Crystal & Space group & Theory & Remark & Mixing enthalpy with respect to Fm-3m SrO and Fm-3m SrSe [meV atom⁻¹] \\
\hline
Sr2SeO & P4/mmm & GGA-PBE & doubtful: the cell and its end members may not have kept one structure & 339.8 \\
Sr4Se3O & Pm-3m & PET-OMAD-S (machine-learned potential) & doubtful: the cell and its end members may not have kept one structure & 225.2 \\